Relaxed structures from a DFT study of As on Ga's site at the perfect screw dislocation in GaAs (F-43m)

They can include metastable forms and reference structures, such as a clean host or a free molecule. Learned potentials proposed many of the starting structures, and made any amorphous part.

The defect in the dipole's cell (As289Ga287, charge -1, net moment 1 μB), relaxed in r2SCAN:
576
Lattice="21.2493 -19.6576 2.0034 20.655 19.6576 -2.0062 0 0 16.0337" pbc="T T T"
Ga 30.108 10.233 -0.963
As 13.842 9.352 -0.763
Ga 13.839 6.899 -0.686
As 27.776 9.469 -0.747
As 25.465 6.183 -0.554
Ga 16.157 10.182 -0.605
Ga 23.126 10.261 -0.565
As 16.155 12.635 -0.572
Ga 25.431 13.561 -0.59
As 18.513 6.121 -0.508
Ga 20.822 6.964 -0.486
As 20.814 9.418 -0.53
As 23.118 12.717 -0.506
Ga 18.463 13.476 -0.477
Ga 18.542 3.67 -0.363
As 18.44 15.928 -0.332
Ga 20.736 16.784 -0.296
Ga 33.683 0.275 -0.021
Ga 40.716 0.396 0.023
As 20.652 19.233 -0.028
Ga 5.788 0.485 0.114
As 25.72 -3.636 0.376
Ga 14.124 -2.956 0.381
As 5.687 2.925 0.385
Ga 28.064 -2.846 0.476
As 29.997 0.608 0.542
Ga 35.975 3.603 0.456
Ga 8.002 3.701 0.617
As 11.855 -3.882 0.694
As 33.678 2.726 0.666
As 8.01 6.167 0.727
As 30.412 -6.932 0.811
Ga 11.813 -6.298 0.776
Ga 31.29 6.948 0.921
As 10.337 9.409 0.966
As 31.291 9.409 0.99
As 9.461 -6.969 1.125
Ga 32.726 -6.124 1.148
Ga 10.33 6.949 1.052
As 32.708 -3.652 1.171
As 28.934 6.273 1.238
Ga 12.667 10.193 1.192
As 12.728 2.784 1.325
Ga 26.615 10.286 1.299
Ga 28.91 3.859 1.378
As 15.02 6.088 1.362
As 17.328 9.376 1.417
As 24.297 9.455 1.426
As 26.617 12.746 1.367
Ga 14.983 13.454 1.418
Ga 7.043 -2.766 1.529
Ga 15.032 3.632 1.514
As 21.991 6.155 1.528
Ga 17.334 6.922 1.471
Ga 24.301 6.999 1.458
Ga 19.64 10.216 1.473
As 19.631 12.669 1.52
Ga 21.938 13.514 1.522
As 4.743 -3.637 1.586
Ga 35.031 -2.922 1.568
As 26.64 2.914 1.605
As 10.714 -0.567 1.66
As 19.71 2.849 1.679
Ga 22.012 3.7 1.669
As 21.905 15.966 1.677
Ga 12.947 0.37 1.915
Ga 26.594 0.452 1.926
As 17.502 -0.455 2.019
As 34.926 -0.485 1.955
As 24.334 -0.401 1.982
Ga 2.275 0.438 2.006
Ga 19.795 0.401 1.965
Ga 37.231 0.362 2.021
As 6.96 -0.331 2.095
As 20.001 -16.811 2.3
Ga 22.302 -15.956 2.311
As 22.203 -3.692 2.282
Ga 17.573 -2.907 2.27
Ga 24.509 -2.843 2.32
As 22.281 -13.501 2.446
As 19.926 -6.989 2.439
Ga 22.237 -6.145 2.44
As 15.271 -3.754 2.402
As 37.17 2.806 2.406
Ga 4.53 3.732 2.407
Ga 17.623 -12.746 2.499
Ga 24.592 -12.662 2.515
As 17.621 -10.287 2.547
As 24.593 -10.204 2.542
Ga 19.934 -9.446 2.492
Ga 15.281 -6.209 2.54
As 15.309 -13.586 2.607
As 26.912 -6.905 2.594
As 29.272 -3.635 2.592
Ga 10.613 -2.913 2.614
Ga 26.906 -9.359 2.669
As 9.175 3.014 2.718
Ga 12.966 -9.482 2.766
As 12.97 -7.03 2.776
Ga 29.245 -6.101 2.763
Ga 32.5 3.656 2.771
As 32.474 6.117 2.862
Ga 30.114 10.248 3.049
Ga 9.077 0.61 3.067
Ga 29.914 0.693 3.149
As 11.524 6.11 3.126
As 33.917 -7.014 3.168
Ga 8.291 -6.098 3.193
Ga 31.59 -2.87 3.201
Ga 11.524 3.644 3.223
As 13.839 9.37 3.24
As 30.132 3.087 3.32
Ga 13.845 6.915 3.321
Ga 27.772 7.03 3.296
As 27.78 9.481 3.28
As 8.316 -3.627 3.365
Ga 16.157 10.188 3.402
Ga 23.122 10.254 3.446
As 16.153 12.641 3.433
Ga 25.427 13.552 3.412
As 18.505 6.111 3.501
As 25.462 6.192 3.459
Ga 20.816 6.957 3.522
As 20.809 9.412 3.478
As 23.115 12.71 3.501
Ga 18.461 13.48 3.531
As 36.221 -3.754 3.557
Ga 3.546 -2.832 3.649
As 16.218 2.81 3.581
Ga 18.53 3.656 3.649
Ga 25.472 3.738 3.596
Ga 38.519 -2.909 3.691
As 23.173 2.888 3.696
As 18.437 15.933 3.676
Ga 20.733 16.788 3.715
As 27.83 -0.343 3.925
As 38.458 -0.46 3.967
As 3.388 -0.393 3.99
As 20.952 -0.427 3.993
Ga 16.265 0.371 3.964
Ga 23.225 0.439 3.97
Ga 40.744 0.396 4.014
As 20.65 19.236 3.996
As 13.938 -0.483 4.067
Ga 33.843 0.336 4.063
Ga 5.654 0.441 4.074
As 31.612 -0.614 4.194
As 23.477 -16.771 4.291
Ga 18.82 -16.004 4.34
As 18.738 -3.729 4.289
Ga 21.037 -2.876 4.257
Ga 18.763 -6.183 4.438
As 25.701 -3.639 4.384
Ga 14.081 -2.927 4.388
As 5.708 2.908 4.394
As 18.799 -13.546 4.482
As 25.761 -13.473 4.526
Ga 21.11 -12.701 4.461
As 21.105 -10.243 4.498
Ga 23.42 -9.401 4.531
As 16.454 -7.023 4.53
As 23.413 -6.943 4.469
Ga 28.019 -2.791 4.454
Ga 35.972 3.614 4.475
Ga 16.458 -9.478 4.569
Ga 25.729 -6.099 4.556
Ga 14.148 -12.762 4.657
Ga 28.075 -12.649 4.693
As 14.146 -10.309 4.721
As 28.079 -10.198 4.695
As 11.747 -3.663 4.68
As 33.668 2.763 4.67
Ga 7.996 3.835 4.676
As 30.42 -6.961 4.829
Ga 11.761 -6.148 4.777
As 7.987 6.255 4.75
Ga 30.407 -9.414 4.921
Ga 31.283 6.944 4.934
As 10.342 9.412 4.977
As 31.288 9.406 4.999
As 9.453 -6.945 5.141
Ga 10.334 6.958 5.059
Ga 32.769 -6.249 5.164
As 32.787 -3.83 5.192
Ga 12.674 10.175 5.219
As 28.949 6.199 5.262
Ga 26.602 10.297 5.311
As 12.721 2.736 5.365
Ga 28.939 3.746 5.409
As 15.012 6.075 5.372
As 17.325 9.373 5.424
As 24.292 9.452 5.437
As 26.601 12.747 5.381
Ga 14.989 13.445 5.434
Ga 7.061 -2.807 5.505
Ga 15.029 3.611 5.533
As 21.985 6.156 5.538
Ga 17.329 6.916 5.481
Ga 24.295 6.996 5.472
Ga 19.639 10.216 5.481
As 19.632 12.672 5.527
Ga 21.942 13.519 5.529
As 4.747 -3.653 5.587
Ga 35.063 -2.943 5.573
As 26.633 2.925 5.607
Ga 9.04 0.558 5.674
As 19.708 2.849 5.688
Ga 22.009 3.703 5.681
As 21.914 15.974 5.683
Ga 19.778 0.399 5.947
Ga 26.683 0.48 5.905
As 17.497 -0.463 5.969
As 35.081 -0.503 5.97
As 6.832 -0.387 6.027
As 24.394 -0.385 5.995
Ga 37.335 0.356 6.024
Ga 12.853 0.331 6.132
Ga 2.283 0.438 6.052
As 20.005 -16.812 6.307
Ga 22.304 -15.963 6.316
As 22.205 -3.688 6.296
Ga 17.563 -2.911 6.267
Ga 24.508 -2.831 6.332
As 15.263 -3.762 6.384
As 37.185 2.798 6.408
Ga 4.528 3.729 6.389
As 22.285 -13.507 6.453
Ga 17.623 -12.743 6.512
Ga 24.596 -12.663 6.524
As 24.59 -10.209 6.549
Ga 19.934 -9.443 6.504
As 19.925 -6.986 6.453
Ga 15.279 -6.215 6.536
Ga 22.237 -6.143 6.451
As 15.311 -13.579 6.625
As 17.621 -10.283 6.561
As 26.907 -6.926 6.596
As 29.242 -3.644 6.572
Ga 12.962 -9.482 6.743
Ga 26.91 -9.383 6.671
As 12.961 -7.027 6.725
As 9.17 2.872 6.651
Ga 29.232 -6.103 6.76
Ga 10.612 -3.013 6.827
Ga 32.431 3.619 6.811
As 32.46 6.094 6.871
As 31.667 -0.54 7.037
Ga 31.591 -2.961 7.113
As 10.698 -0.588 7.083
As 11.508 6.106 7.131
Ga 30.108 10.238 7.058
As 33.93 -7.042 7.212
Ga 8.27 -6.105 7.215
Ga 11.479 3.644 7.2
As 30.11 2.882 7.346
Ga 13.839 6.898 7.333
Ga 27.767 7.036 7.278
As 13.84 9.351 7.258
As 27.774 9.48 7.277
As 8.274 -3.648 7.405
Ga 16.156 10.18 7.413
As 16.154 12.633 7.447
Ga 25.431 13.561 7.431
As 18.512 6.122 7.512
As 25.463 6.186 7.467
Ga 20.822 6.964 7.534
As 20.812 9.419 7.489
Ga 23.125 10.263 7.455
As 23.117 12.719 7.513
Ga 18.462 13.476 7.541
As 36.231 -3.764 7.575
As 16.243 2.815 7.599
Ga 25.483 3.729 7.621
Ga 38.524 -2.914 7.706
Ga 3.56 -2.825 7.653
As 23.176 2.887 7.704
Ga 18.541 3.67 7.659
As 18.44 15.928 7.689
Ga 20.735 16.784 7.723
As 38.462 -0.468 8.006
As 3.485 -0.381 8.01
As 20.922 -0.423 7.996
As 27.761 -0.405 7.952
Ga 33.777 0.288 7.975
Ga 16.432 0.38 7.972
Ga 23.212 0.436 7.957
Ga 40.734 0.396 8.036
As 20.65 19.232 7.995
As 14.19 -0.504 8.057
Ga 5.787 0.484 8.132
As 23.473 -16.769 8.304
Ga 18.826 -16.001 8.348
As 18.723 -3.723 8.296
Ga 21.025 -2.872 8.263
Ga 29.955 0.566 8.318
Ga 18.752 -6.179 8.447
As 25.69 -3.665 8.386
Ga 14.126 -2.954 8.399
As 5.687 2.924 8.403
As 18.804 -13.545 8.489
As 25.762 -13.473 8.538
Ga 21.113 -12.703 8.466
As 21.106 -10.247 8.506
Ga 23.418 -9.407 8.539
As 16.44 -7.018 8.54
As 23.408 -6.954 8.477
Ga 28.005 -2.827 8.466
Ga 35.969 3.599 8.47
Ga 16.446 -9.476 8.579
Ga 25.722 -6.116 8.559
Ga 8.002 3.7 8.635
Ga 14.128 -12.755 8.668
Ga 28.07 -12.631 8.736
As 14.125 -10.288 8.729
As 28.076 -10.185 8.721
As 11.856 -3.88 8.712
As 33.669 2.728 8.661
As 8.009 6.165 8.745
As 30.411 -6.954 8.831
Ga 11.814 -6.296 8.795
Ga 30.409 -9.41 8.93
Ga 31.29 6.952 8.937
As 10.336 9.407 8.988
As 31.293 9.412 9.01
As 9.462 -6.964 9.143
Ga 10.329 6.948 9.072
Ga 32.743 -6.2 9.164
As 32.759 -3.759 9.174
Ga 12.667 10.186 9.22
As 12.727 2.785 9.344
Ga 28.966 3.832 9.338
As 28.942 6.257 9.252
Ga 26.616 10.286 9.324
As 15.018 6.091 9.383
As 17.326 9.378 9.436
As 24.297 9.457 9.445
As 26.618 12.746 9.389
Ga 14.98 13.45 9.438
Ga 7.042 -2.766 9.548
Ga 15.031 3.635 9.534
As 21.993 6.155 9.548
Ga 17.333 6.924 9.49
Ga 24.303 7.002 9.476
Ga 19.638 10.218 9.491
As 19.628 12.671 9.54
Ga 21.935 13.515 9.541
As 4.741 -3.637 9.605
Ga 35.052 -2.941 9.574
As 26.673 2.9 9.603
As 10.713 -0.566 9.678
As 19.713 2.849 9.701
Ga 22.016 3.699 9.691
As 21.901 15.967 9.698
Ga 12.947 0.371 9.934
Ga 26.617 0.426 9.918
As 17.507 -0.454 10.045
As 34.971 -0.505 9.953
As 24.343 -0.399 10.002
Ga 2.273 0.437 10.027
Ga 19.802 0.402 9.996
Ga 37.257 0.354 10.027
As 6.959 -0.331 10.114
As 20.004 -16.811 10.317
Ga 22.304 -15.956 10.329
As 22.199 -3.694 10.299
Ga 17.575 -2.905 10.292
Ga 24.503 -2.841 10.333
As 15.273 -3.753 10.421
As 37.169 2.8 10.418
Ga 4.53 3.732 10.425
As 22.281 -13.502 10.464
Ga 17.622 -12.749 10.517
Ga 24.591 -12.664 10.533
Ga 19.933 -9.447 10.509
As 19.923 -6.991 10.457
Ga 22.234 -6.147 10.456
As 15.309 -13.589 10.621
As 17.62 -10.289 10.564
As 24.591 -10.207 10.559
As 26.909 -6.912 10.605
Ga 15.282 -6.207 10.558
As 29.268 -3.637 10.567
Ga 10.614 -2.912 10.632
Ga 26.904 -9.362 10.685
As 9.175 3.015 10.736
Ga 12.968 -9.479 10.784
As 12.972 -7.028 10.795
Ga 29.237 -6.091 10.767
Ga 30.082 0.601 10.801
Ga 32.487 3.642 10.785
As 32.479 6.106 10.871
Ga 31.616 -2.896 11.126
Ga 9.076 0.61 11.084
As 11.523 6.111 11.145
Ga 30.115 10.244 11.067
As 33.916 -7.024 11.209
Ga 8.291 -6.098 11.213
Ga 11.523 3.645 11.242
As 30.148 2.99 11.285
Ga 13.843 6.918 11.344
Ga 27.787 7.007 11.309
As 13.836 9.375 11.27
As 27.786 9.465 11.3
As 8.317 -3.627 11.383
Ga 16.155 10.191 11.423
Ga 25.426 13.553 11.431
As 18.504 6.112 11.519
As 25.47 6.188 11.473
Ga 20.816 6.958 11.538
As 20.809 9.413 11.495
Ga 23.121 10.255 11.463
As 16.148 12.643 11.456
As 23.114 12.71 11.519
As 36.218 -3.76 11.582
As 16.218 2.81 11.599
Ga 25.496 3.733 11.579
Ga 18.457 13.483 11.551
Ga 38.513 -2.91 11.711
Ga 3.544 -2.832 11.668
As 23.193 2.886 11.712
Ga 18.53 3.657 11.667
As 18.428 15.936 11.699
Ga 20.726 16.789 11.736
As 27.957 -0.322 11.875
As 38.445 -0.462 11.997
As 3.386 -0.393 12.01
As 20.98 -0.423 12.023
Ga 33.823 0.28 12.035
Ga 16.264 0.371 11.984
Ga 23.265 0.436 11.997
Ga 40.733 0.395 12.038
As 20.641 19.237 12.019
As 31.631 -0.692 12.06
As 13.937 -0.483 12.086
Ga 5.652 0.441 12.093
As 23.477 -16.771 12.309
As 18.744 -3.727 12.309
Ga 21.046 -2.874 12.277
Ga 18.817 -16.005 12.355
As 25.717 -3.633 12.385
Ga 14.081 -2.927 12.406
Ga 28.032 -2.755 12.427
As 5.708 2.91 12.412
As 18.799 -13.546 12.499
As 25.761 -13.471 12.543
Ga 21.11 -12.7 12.478
As 21.106 -10.242 12.515
Ga 23.421 -9.398 12.547
As 16.457 -7.023 12.548
As 23.417 -6.94 12.484
Ga 18.766 -6.182 12.456
Ga 35.966 3.603 12.489
Ga 16.459 -9.478 12.586
Ga 25.734 -6.091 12.564
Ga 14.147 -12.765 12.672
Ga 28.075 -12.646 12.711
As 14.148 -10.311 12.738
As 28.079 -10.194 12.713
As 11.747 -3.663 12.698
As 33.67 2.726 12.666
Ga 7.996 3.838 12.694
As 30.416 -6.947 12.84
Ga 11.762 -6.149 12.795
As 7.988 6.259 12.768
Ga 30.405 -9.401 12.936
Ga 31.288 6.93 12.94
As 10.34 9.422 12.993
As 31.289 9.394 13.015
Ga 10.334 6.965 13.076
As 9.454 -6.948 13.16
Ga 32.758 -6.218 13.195
As 32.759 -3.797 13.208
Ga 12.667 10.197 13.245
As 28.968 6.152 13.278
Ga 26.605 10.292 13.323
As 12.72 2.735 13.382
Ga 28.966 3.674 13.36
As 15.013 6.074 13.389
As 17.325 9.374 13.441
As 26.602 12.743 13.397
Ga 7.061 -2.807 13.522
Ga 15.028 3.61 13.55
Ga 17.328 6.917 13.497
Ga 24.298 6.992 13.481
As 24.294 9.449 13.451
Ga 19.639 10.217 13.498
As 19.632 12.672 13.544
Ga 14.982 13.455 13.456
Ga 21.942 13.519 13.546
As 4.747 -3.652 13.605
Ga 35.04 -2.944 13.591
As 26.646 2.933 13.612
As 21.987 6.156 13.552
Ga 9.04 0.559 13.69
As 19.713 2.848 13.702
Ga 22.016 3.703 13.687
As 21.913 15.975 13.699
Ga 26.796 0.499 13.838
As 17.501 -0.464 13.985
As 35.028 -0.507 13.998
As 6.832 -0.387 14.044
As 24.485 -0.378 14.024
Ga 19.784 0.399 13.962
Ga 12.85 0.33 14.148
Ga 37.292 0.347 14.052
Ga 2.276 0.439 14.071
As 20.001 -16.812 14.324
Ga 22.302 -15.962 14.333
As 22.226 -3.679 14.314
Ga 17.565 -2.911 14.283
Ga 24.538 -2.827 14.339
As 15.265 -3.763 14.401
As 37.178 2.795 14.426
Ga 4.528 3.732 14.406
As 22.286 -13.504 14.47
Ga 17.622 -12.745 14.529
Ga 24.597 -12.659 14.542
Ga 19.937 -9.441 14.521
As 19.933 -6.982 14.471
Ga 22.247 -6.136 14.467
As 15.309 -13.587 14.64
As 17.623 -10.284 14.578
As 24.594 -10.202 14.566
As 26.915 -6.91 14.608
Ga 15.279 -6.217 14.553
As 29.247 -3.612 14.567
Ga 26.913 -9.371 14.688
As 12.961 -7.031 14.742
As 9.17 2.873 14.668
Ga 12.962 -9.487 14.758
Ga 29.239 -6.076 14.77
Ga 10.611 -3.014 14.844
Ga 32.483 3.581 14.814
As 31.541 -0.344 14.916
As 32.446 6.068 14.886
Ga 31.565 -2.815 15.099
As 10.695 -0.589 15.1
As 11.508 6.107 15.146
As 33.916 -7.013 15.243
Ga 8.27 -6.107 15.231
Ga 11.479 3.645 15.216
Ga 27.772 7.021 15.278
As 8.274 -3.65 15.421
As 30.099 2.903 15.444
As 36.211 -3.755 15.6
As 16.243 2.813 15.613
Ga 25.482 3.729 15.626
Ga 38.507 -2.911 15.729
Ga 3.56 -2.823 15.669
As 23.177 2.887 15.714
As 38.436 -0.465 16.031
As 3.486 -0.38 16.025
As 20.938 -0.421 16.004
As 27.825 -0.379 16.022
Ga 16.428 0.378 15.983
Ga 23.235 0.436 15.956
As 14.187 -0.506 16.071
As 23.472 -16.767 16.321
As 18.728 -3.723 16.312
Ga 21.033 -2.871 16.276
Ga 18.82 -16.002 16.365
As 18.804 -13.545 16.506
Ga 21.114 -12.7 16.483
As 21.111 -10.242 16.523
As 23.422 -6.94 16.495
Ga 18.754 -6.18 16.463
As 25.764 -13.47 16.554
Ga 16.444 -9.481 16.595
Ga 23.425 -9.398 16.556
As 16.441 -7.021 16.556
Ga 25.741 -6.1 16.575
Ga 14.124 -12.77 16.683
As 14.12 -10.299 16.746
As 28.08 -10.175 16.737
Ga 28.072 -12.624 16.753
Ga 30.412 -9.394 16.946
